compound, space group, case, theory, remark, result
the aqueous cleavage of the Hf-O bond of HfF3-OHf(OH)3 (a cluster model of HfO2) by OH⁻, -, "3 further explicit waters, etchant at 1 mol/L, hydrolysis", LC-ωPBE-D3(BJ)/SMD//B3LYP-D4, "this method missed its lab check; includes the metal's uptake of water; the metal may hold too few waters; forms with a further bridge, which can be much lower, were left out", "Gibbs free energy of the reactant complex relative to the separated reactants at 25 °C -182.5 kJ mol⁻¹; transition-state Gibbs energy with respect to the separated reactants (Hf–O scission, 25 °C) -112.8 kJ mol⁻¹; relative Gibbs energy of the post-reaction complex (25 °C, separated reactants as zero) -135.2 kJ mol⁻¹"
bixbyite In2O3, Ia-3, "Hf on In's site next to interstitial F, charge 0, on the In site with 6 O at 2.13 to 2.23 Å", DFT-r2SCAN, such values missed their lab check, "initial-state O 1s core-level binding-energy shift relative to the perfect crystal (single atom 2.0 Å from the defect center, lower value of the 2 inequivalent sites at that distance) -0.60 eV; O 1s BE(defective) − BE(pristine), initial state only, single atom, higher-valued of 2 kinds of site at 2.0 Å from the defect centre -0.24 eV; initial-state shift in O 1s core-electron binding energy (ΔCEBE) from its perfect-crystal value, for a single atom 2.1 Å from the defect center -0.02 eV; initial-state shift in O 1s core-electron binding energy (ΔCEBE) from its perfect-crystal value, for a single atom 2.5 Å from the defect center 0.00 eV; initial-state shift in O 1s core-electron binding energy (ΔCEBE) from its perfect-crystal value, for a single atom 3.0 Å from the defect center 0.02 eV; initial-state O 1s core-level binding-energy shift relative to the perfect crystal (single atom 3.2 Å from the defect center, lower value of the 2 inequivalent sites at that distance) -0.05 eV"
zinc oxide, -, "V_Zn–S_O center, charge -1, spin 1/2, about Cs symmetry, nucleus: S with 3 Zn at 2.30 to 2.31 Å, part of the defect and with the most spin", DFT-HSE06, this charge is never the stable one; the isotropic part lacks core polarization, smallest-magnitude principal value of the ³³S hyperfine tensor 35.2 MHz; sulfur-33 hyperfine interaction principal value of second-largest magnitude 35.2 MHz; largest-magnitude principal component of A(³³S) 203 MHz
monoanion/dianion couple of [TiCl(OH)4] in water, -, -, r2SCAN-D4/SMD//B3LYP-D4 with no outer waters and a literature proton hydration energy, the same calculation in ωB97M-V/SMD missed its lab check; the method's mean absolute error on like measurements is 0.26 V, standard reduction potential E° versus the standard hydrogen electrode -1.85 V